[r2SCAN meta-GGA] Li2RhPtCd2In2 [P-4m2]: nearest-neighbour Li–In distance = 2.78 Å, nearest-neighbour Rh–In distance = 2.78 Å, nearest-neighbour Li–Cd distance = 2.79 Å, nearest-neighbour Pt–Cd distance = 2.82 Å